{"formula": "α-cristobalite SiO2(101) with 4.9 single silanols per nm²", "case": "band of the umbrella of CH3 bonded to N (4 modes per cell) at the reacting site after the step O-Mo(NMe2)3* → O-MoH(NMe2)2* + MeN=CH2 (earlier: Mo(NMe2)4 binds at O-H and loses NMe2 as HNMe2), 1.6 nm² cell", "xc": "DFT-PBEsol", "remark": "such values missed their lab check in r2SCAN+rVV10; the product may have lower forms", "ω_harm (intensity-weighted mean) [cm⁻¹]": 1366}
{"formula": "β-Si₃N₄(0001) with NH₂ and NH coverages of 6.0 and 6.0 nm⁻²", "case": "band of the twist of NH2 bonded to Hf and Si (mixed with the N-N stretch of NH2 bonded to Hf and N; wag of NH2 bonded to Hf and N; the higher in wavenumber of 2 such; 2 modes per cell) at the reacting site after the step N-HfCl3* + N2H4 → N-HfCl2(NHNH2)* + HCl (earlier: HfCl4 binds at N-H and loses Cl as HCl), 1.5 nm² cell", "xc": "r2SCAN+rVV10", "remark": "such values missed their lab check in r2SCAN+rVV10; the product may have lower forms", "ω_harm (intensity-weighted mean) [cm⁻¹]": 1032, "harmonic wavenumber after deuteration (H → D) [cm⁻¹]": 881}
{"formula": "o-HfO₂", "sg": "No. 29", "case": "hydrogen–tantalum complex (Hᵢ–Ta_Hf), charge 0, C1 symmetry, local vibrational mode: the 3rd highest of 3", "xc": "HSE06 at r2SCAN's lattice", "wave number within the harmonic approximation [cm⁻¹]": 1218}